DFT results

Nb self-diffusion along the Σ5 (310)[001] symmetric tilt grain boundary in bcc Nb was studied in RPBE (remark: the same calculation in r2SCAN missed its lab check), where its formation energy of the Nb vacancy equals 1.41 eV and its formation energy of the Nb self-interstitial equals 0.23 eV.